First-principles data

Ru3CoRh2Al6 (space group Cmmm), neutral point defect V_Ru (site 2 of 2), 36 atoms/cell; PBEsol+DMFT; largest lasting moment of a d shell in the paramagnet: 0.226 μB; largest instantaneous moment of a d shell: 1.381 μB
MnCoFe3Ni3 (space group I4mm); hybrid DFT (HSE06); net moment: 2.15 μB per atom
Ti2NbWCo2 (space group I4/mmm); DFT (r2SCAN); volume: 14.3 Å³ per atom
Pt3Pd3Zn (space group P63/m), neutral O interstitial, 28-atom cell; DFT-PBEsol; density of states within about 0.4 eV of the Fermi level: 1.139 states/eV per atom
magnesium metagermanate ilmenite, point defect Nb_Ge, on 1 of 8 sublattice sites; DFT (LDA); net spin moment of the cell: 0.927 μB; largest spin moment on one atom: 0.365 μB
cesium hexachloroantimonate (CsSbCl6) (space group R-3), neutral point defect V_Cl, 32-atom cell, μi = μi(pure element); PET-OMat-S (machine-learned potential); defect formation energy: 1.26 eV
Zn3Al (space group R-3m), (11-20) surface, 4.2 Å film; DFT (r2SCAN); density of states within about 0.2 eV of the Fermi level: 0.298 states/eV per atom
(10-11) Ti6WO12 surface (space group R-3), 11.3 Å thin film; DFT-PBEsol; work function: 4.40 eV
(110) La4CuZn surface (space group P4/mmm), 10.5 Å thin film; HSE12; work function: 2.74 eV
Mo3Ga4 (space group Immm); HSE12s; density of states within about 0.4 eV of the Fermi level: 0.409 states/eV per atom
Pb3O4 (space group Pbam), P substituting for O (3-fold site), 1 in 16; DFT (LDA) (remark: doubtful); net spin moment of the cell: 0.375 μB; largest spin moment on one atom: 0.171 μB
Nb6Ni7, (10-11) film, thickness of about 8 Å, with substitution of the outermost Nb by Zr; BEEF-vdW; work function: 4.01 eV
TaFePt14 (space group P4/mmm), neutral point defect V_Pt (site 1 of 5), 32 atoms/cell; vdW-DF2; density of states within about 0.4 eV of the Fermi level: 1.058 states/eV per atom; spin polarisation near the Fermi level: -7.26 %; net spin moment of the cell: 8.768 μB; largest spin moment on one atom: 3.132 μB
V2Te3 (space group C2/m), sheet, 1 layer thick; r2SCAN+D3(BJ); energy of formation: -0.27 eV per atom
Ta6Ru5Rh (space group C2/m), (100) surface, 6.2 Å film; hybrid DFT (HSE06); theoretical band gap: 0.00 eV
(11-20) HgInPSe surface (space group R3m), 6.3 Å thin film; HISS; electron affinity: 4.04 eV
Ag9Cu3Sn4 (space group Pm), Sb substituting for Sn (site 4 of 4), 1 in 8; r2SCAN+SOC (remark: doubtful: it includes the strain energy of another functional's geometry); substitution energy: 0.10 eV
BaIr2Sn2 (space group I4/mmm); hybrid DFT (HSE06) (remark: doubtful: it includes the strain energy of another functional's geometry); energy of formation: -0.52 eV per atom
Hf4ZnInC2 (space group P-6m2), neutral point defect Zn_Hf (site 1 of 2), 32-atom cell, μi = μi(pure element); SevenNet-l3i5 (machine-learned potential); defect formation energy: 2.81 eV
Sc2Al3Ge2 (space group C2/m); hybrid DFT (HSE06); density of states within about 0.4 eV of the Fermi level: 0.256 states/eV per atom
Bi2In2Sb2Te9 (space group Cm); PBEsol+D3; theoretical band gap: 0.00 eV
Zr4Cu4AlGa3 (space group P-43m); MACE-MPA-0 (machine-learned potential); energy of formation: -0.31 eV per atom
CrB-type scandium monosilicide (space group Cmcm), point defect Ir_Si, on 1 of 14 sublattice sites; DFT (r2SCAN); substitution energy: 0.05 eV
PtSnMoS6 (space group P312), sheet, 1 layer thick; rVV10; energy of formation: -0.39 eV per atom
Cs2AgAuCl6 (space group I4/mmm), point defect I_Cl (next to 1 Ag), on 1 of 24 sublattice sites; r2SCAN0; theoretical gap between filled and empty levels: 2.178 eV
CaTi2O4-type magnesium aluminate, point defect Fe_Mg, on 1 of 6 sublattice sites; RS-DDH (remark: doubtful); theoretical widest gap near the Fermi level: 5.712 eV
CaSc2MoO6 (space group R3), point defect N_O (4-fold site), on 1 of 24 sublattice sites; DFT (r2SCAN); lattice constant a: 5.403 Å; lattice constant c: 14.51 Å; mean distance from the doped site to its 4 nearest neighbours: 2.155 Å
YScZr6Cu4 (space group I4mm); hybrid DFT (HSE06); theoretical band gap: 0.00 eV
(110) ScNiCu surface (space group I4mm), 6.8 Å thin film; PET-OMat-S (machine-learned potential); surface energy: 1.21 J/m²
ilmenite-type magnesium titanate, point defect In_Mg, on 1 of 8 sublattice sites; DFT-PBEsol; substitution energy: 4.11 eV
L12 Ni3Ge, point defect Re_Ni, on 1 of 24 sublattice sites; hybrid DFT (HSE06); density of states within about 0.4 eV of the Fermi level: 0.452 states/eV per atom
Mg2InAl3O8 (space group C2/m), point defect Si_Al (4-fold site), on 1 of 6 sublattice sites; hybrid DFT (HSE06) (remark: doubtful: it includes the strain energy of another functional's geometry); substitution energy: 3.74 eV